Calculated properties

formula & system & theory & remark & Maxwellian EII rate coefficient at kT_e = 2 eV [m³/s] & Maxwellian EII rate coefficient at kT_e = 3 eV [m³/s] & Maxwellian EII rate coefficient at kT_e = 5 eV [m³/s] & Maxwellian EII rate coefficient at kT_e = 10 eV [m³/s] \\
\hline
gaseous TaCl2I & name: dichloroiodotantalum & binary-encounter-Bethe (BEB) theory on G0W0 levels//ωB97X-D3(BJ) & not checked against measurements; a ground state's spin is unsure & 9e-16 & 6e-15 & 3.3e-14 & 1.5e-13 \\
gaseous Zr(OEt) & name: ethoxozirconium & binary-encounter-Bethe (BEB) theory on G0W0 levels//ωB97X-D3(BJ) & not checked against measurements & 3.7e-15 & 1.4e-14 & 4.8e-14 & 1.5e-13 \\